Calculations on the reaction Si-O + HF → Si-F + H-O of one molecule with one Si-O bond in porous organosilicate glass (SiCOH) with a CH3:Si ratio of 2:3 (Si27C18O45H54 model) (at one 1.62 Å bond picked for a low transition state, with the attacked Si bonded to 3 O and 1 C, and the leaving O to 2 Si at an angle of 136° to the bond, in the product) with r2SCAN+rVV10 (remark: the glass is a bond-switching model) yield a distance of the departing oxygen atom from the attacked silicon atom of 3.39 Å, a Si(attacked)–F(molecule) distance of 1.60 Å, a d(F_molecule–H_transferred) of 2.59 Å and an interatomic distance between the departing O and the migrating H of 0.97 Å.